Simulation summary

[r²SCAN+rVV10] WPt3S8 (space group C2/m): mean distance from the W site to its 6 nearest neighbours = 2.417 Å
[r2SCAN meta-GGA] La4WAs2Te (space group P2/m): mean distance from the W site to its 6 nearest neighbours = 3.061 Å